Computed values

reaction Si2Cl6* → 2 SiCl3* on Si-terminated C54-TiSi2(111) precovered with 8.8 Si per nm², 1.36 nm² cell | harmonic transition-state theory on r2SCAN+rVV10//rev-vdW-DF2 (remark: the same calculation in rev-vdW-DF2 missed its lab check on clean surfaces' barriers; DFT didn't follow the whole path) | log10(k_f/s⁻¹) at 200 °C: -0.3 | log10(k_f/s⁻¹) at 300 °C: 2.0 | log10(k_f/s⁻¹) at 400 °C: 3.7 | base-10 logarithm of the per-site reverse rate constant in s⁻¹ at 300 °C and unit coverages: -8.4 | log10 of the probability of reaction per surface impingement from the gas at 300 °C: -10.7
diamond cubic Si in Fd-3m, Au on Si's site next to Se on Si's site, net spin 1 μB at charge 0 and 0 μB at charge -1 | HISS | mass-weighted atomic displacement between the relaxed 0 and -1 charge states: 2.19 amu^½ Å | max. atomic displacement, 0/-1: 0.11 Å
surface reaction CH3OH_ads → CH3O_ads + H_ads on Ir(111) with 2.9 × 10¹⁴ cm⁻² of preadsorbed CH2CHCH2, 1.03 nm² cell | harmonic transition-state theory on r2SCAN+rVV10//rev-vdW-DF2 (remark: the same calculation in rev-vdW-DF2 missed its lab check on clean surfaces' barriers) | log10(k_f/s⁻¹) at 200 °C: 8.2 | log10(k_f/s⁻¹) at 300 °C: 8.8 | log10(k_f/s⁻¹) at 400 °C: 9.2 | base-10 logarithm of the per-site reverse rate constant in s⁻¹ at 300 °C and unit coverages: 7.1
fluorinated silicate glass (SiOF) containing 7 at.% F (Si36F8O68 cell), reaction Si-O + HBr → Si-Br + H-O of one molecule with one Si-O bond, at one 1.62 Å bond picked for a low transition state, with the attacked Si bonded to 1 F and 3 O, and the leaving O to 2 Si at an angle of 122° to the bond | r2SCAN+rVV10 (remark: the glass is a bond-switching model; rough, as the saddle's unstable mode wasn't resolved; the attacked bond doesn't fully break) | ZPE correction to the barrier measured from the separated reactants (free gas and empty glass): 0.06 eV